Task: estimate the PW91 result for Al substituting for Ge in cubic germanium nitride (Ge3N4) (I-43d, cubic) (1 in 12) (remark: doubtful: it includes the strain energy of another functional's geometry).
Answer: substitution energy E_sub -1.65 eV

Q: What does MACE-MPA-0 (machine-learned potential) give for As substituting for S in MgSnSTe (R3m) (1 in 13)?
A: The substitution energy E_sub is 1.27 eV.

Q: What does PET-OMat-S (machine-learned potential) give for Te substituting for Br in AuBr (Fddd) (under +2% of biaxial strain in the (110) plane, 1 in 16)?
A: The substitution energy E_sub is 0.99 eV.

Task: estimate the LDA result for As substituting for S in In2SeS (R3m) (1 in 7) (remark: doubtful: it includes the strain energy of another functional's geometry).
Answer: substitution energy E_sub 1.53 eV

Q: What does MACE-MPA-0 (machine-learned potential) give for Au substituting for Ru (next to 6 Pt and 6 Ru) in rhombohedral Ru2Pt (R32, rhombohedral) (1 in 16)?
A: The substitution energy E_sub is 1.28 eV.

Task: estimate the r²SCAN result for Si substituting for Ti in monoclinic HfZr2TiO8 (Pm, monoclinic) (1 in 4) (remark: doubtful: it includes the strain energy of another functional's geometry).
Answer: substitution energy E_sub 1.89 eV

Task: estimate the PBE result for Ta substituting for Nb in trigonal Ba3SrNb2O9 (P-3m1, trigonal) (1 in 4).
Answer: substitution energy E_sub -0.53 eV

Q: What does WC give for Al substituting for B in w-boron nitride (P63mc, hexagonal) (1 in 24) (remark: doubtful: it includes the strain energy of another functional's geometry)?
A: The substitution energy E_sub is 2.24 eV.

Task: estimate the PBE result for F substituting for O in tetragonal CuBiOTe (P4/nmm, tetragonal) (1 in 8).
Answer: substitution energy E_sub -0.16 eV

Q: What does MACE-MPA-0 (machine-learned potential) give for Mn substituting for Zr in trigonal ZrTa2C3 (P-3m1, trigonal) (1 in 4)?
A: The substitution energy E_sub is 3.18 eV.

Task: estimate the PET-OMAD-S (machine-learned potential) result for Ag substituting for Zn (next to 3 Se and 1 Te) in trigonal Zn2SeTe (P3m1, trigonal) (1 in 18).
Answer: substitution energy E_sub 1.08 eV

Q: What does PBEsol give for Sn substituting for Si in orthorhombic WGeSi (Cmcm, orthorhombic) (1 in 12) (remark: doubtful: it includes the strain energy of another functional's geometry)?
A: The substitution energy E_sub is 1.75 eV.